Simulation summary

A (11-20) slab of ScSe (scandium monoselenide) (P63/mmc) (t_film = 3.7 Å) was studied in vdW-DF-cx, where its mean density of states in a window of roughly ±0.4 eV centred on E_F equals 0.749 states/eV per atom.
Hf3Ir5 (Pbam) was studied in DFT-LDA, where its mean density of states in a window of roughly ±0.4 eV centred on E_F equals 0.435 states/eV per atom.
Neutral S_Tl in Fe2S2Tl (I4/mmm) (periodic cell with 25 atoms) was studied in r²SCAN, where its mean density of states in a window of roughly ±0.4 eV centred on E_F equals 0.413 states/eV per atom.
Within HSE06+D3(BJ), Nb substituting for Pt (next to 3 Se and 3 Te) in Pt5Se6Te4 (P-3m1) (1 in 20) is found to have a mean density of states in a window of roughly ±0.4 eV centred on E_F of 0.268 states/eV per atom.
Within DFT-LDA, Ge_Al in AlLa4Sn3 (Pmm2) (1 of 4 replaced) is found to have a mean density of states in a window of roughly ±0.4 eV centred on E_F of 0.811 states/eV per atom.
Within r²SCAN, W_Hf in Co4Ga3Hf (P4/mmm) (1 of 4 replaced) is found to have a mean density of states in a window of roughly ±0.4 eV centred on E_F of 0.457 states/eV per atom, a degree of spin polarisation around E_F of 27.01 %, a total spin moment per cell of 9.447 μB and a largest single-site spin moment (m_max) of 0.748 μB.
Within DFT-LDA, neutral Sc_Mg (next to 4 Mg and 4 Zn) in Mg2ScZn (F-43m) (periodic cell with 32 atoms) is found to have a mean density of states in a window of roughly ±0.4 eV centred on E_F of 0.506 states/eV per atom.
Within WC, Si_Ge in CoFe12Ge3 (Pm-3m) (1 of 6 replaced) is found to have a mean density of states in a window of roughly ±0.4 eV centred on E_F of 1.063 states/eV per atom, a degree of spin polarisation around E_F of -6.48 %, a total spin moment per cell of 46.24 μB and a largest single-site spin moment (m_max) of 2.410 μB.
Within r²SCAN, C2P2Ti3V (P3m1) is found to have a mean density of states in a window of roughly ±0.4 eV centred on E_F of 0.437 states/eV per atom.
Within AM05, AgCu3Ni2Sn2 (C2/m) is found to have a mean density of states in a window of roughly ±0.4 eV centred on E_F of 0.380 states/eV per atom.
Within MS-PBEl, AlCTi3 (Cmcm) is found to have a mean density of states in a window of roughly ±0.4 eV centred on E_F of 0.634 states/eV per atom.
Sc5Si3 (P63/mcm) was studied in r²SCAN, where its mean density of states in a window of roughly ±0.4 eV centred on E_F equals 0.605 states/eV per atom.
Cu4InPd (F-43m) was studied in HSE12, where its mean density of states in a window of roughly ±0.4 eV centred on E_F equals 0.230 states/eV per atom.
CuPd2Sc (P4/mmm) was studied in r2SCAN+rVV10, where its mean density of states in a window of roughly ±0.4 eV centred on E_F equals 0.351 states/eV per atom.
Neutral Hf_Ta in HfSi6TaZr (P2) (periodic cell with 36 atoms) was studied in DFT-LDA, where its mean density of states in a window of roughly ±0.4 eV centred on E_F equals 0.322 states/eV per atom.
Measurements on MnTe2 (cubic, Pa-3) find an ordered moment of 5 μB (for Mn, 4.2 K). MnTe2 (manganese ditelluride) (P-3m1) was studied in r2SCAN+rVV10, where its mean density of states in a window of roughly ±0.4 eV centred on E_F equals 0.389 states/eV per atom, its degree of spin polarisation around E_F equals 63.22 % and its largest single-site spin moment (m_max) equals 3.699 μB.